Task: estimate the HSEsol result for Ag₂CuNTe₄ (No. 121).
Answer: D(E) averaged from about 0.4 eV below to about 0.4 eV above EF 0.525 states/eV per atom